Simulation summary

According to r2SCAN, LuSc2Ni3Pb3 in Amm2, orthorhombic has a density ρ of 10.36 g/cm³, an E_coh of 4.29 eV atom⁻¹ and a density of states at the Fermi level of 0.30 per eV per atom.